Simulation summary

MACE-MPA-0 (machine-learned potential) run on TaMo2C2 (C2/m) finished: atomic volume = 11.9 Å^3/atom